Calculations on an O atom (bonded to 1 In and 2 Zn at 1.93 to 2.06 Å) in amorphous phase of In-Ga-Zn-O with 4:2:3 cation stoichiometry (defect-free, quenched sample 1) with LAK on r2SCAN geometries (remark: such values missed their lab check; a learned potential made the glass) yield a NQCC C_Q for ¹⁷O of 5.29 MHz.
With CCSD(T) with measured sublimation enthalpies and rev-vdW-DF2's formation energy of the solid, we obtain for the reaction IrH(PF3)4(g) + 5 Al(CH3)3(g) + 13 H2(g) → IrAl(s) + 4 AlF3(g) + 15 CH4(g) + 4 PH3(g) a ΔH(298 K) of reaction of -18.45 eV.
With rev-vdW-DF2//r2SCAN+rVV10, we obtain for N2H4 adsorbed on amorphous SiO2 with 4.1 Si-CH3 per nm² (coverage 0.69 per nm², intact) (remark: not checked against measurements; one small patch, and a learned potential made the glass) an Ead (negative values indicate attraction to the surface) of -0.51 eV.
With a collision-limit estimate on PBE0-D3(BJ), we obtain for the gas-phase reaction GeMe3(NCO) → GeMe3 + NCO (remark: not checked against measurements) a log10(k∞,max/s⁻¹) at 200 °C of -30.0, a log10(k∞,max/s⁻¹) at 300 °C of -21.6 and a log10(k∞,max/s⁻¹) at 400 °C of -15.7.
With rev-vdW-DF2, we obtain for the reaction chain-C6* → 2 CCC* on Ir(111) (chain-C6: a chain of bare carbon atoms) (remark: this method missed its lab check) an intrinsic activation energy of the surface step, from the adsorbed reactant of 2.16 eV.
With ωB97M-V/SMD//B3LYP-D4, we obtain for the aqueous In–Sb oxidation reaction between Br2 and the In(OH)2(H2O)–SbH2 molecular cluster model of InSb (3 further explicit waters, etchant at 1 mol/L) (remark: this method missed its lab check; includes the metal's uptake of water; the metal may hold too few waters) a free energy of the pre-reaction complex with respect to the isolated reactants at 25 °C of 27.2 kJ mol⁻¹ and a product-complex free energy at 25 °C, referenced to the free reactants of -276.1 kJ mol⁻¹.
With transition-state theory on r2SCAN+rVV10, we obtain for the reaction OH* + FC6H4NH2 → C6H5FN* + H2O on a-Al2O3 slab with 7.2 surface OH per nm² (1.11 nm² cell, gas at 10 Pa) (remark: not checked against measurements; one patch of a glass that a learned potential made; the slab has a lower form) an Ea for desorption of the gaseous product (Arrhenius, 250 °C) of 0.40 eV, a lg(A/s⁻¹), desorption of the gaseous product, T = 250 °C of 15.5 and a log10[k_des(product) (s⁻¹)] at 250 °C of 11.7.
Calculations on the gas-phase ion-pair formation e⁻ + ZnH(NMe2) → ZnH⁺ + NMe2⁻ + e⁻ with CCSD(T)//ωB97X-D3(BJ) (remark: not checked against measurements) yield a thermochemical threshold at 0 K of 10.51 eV.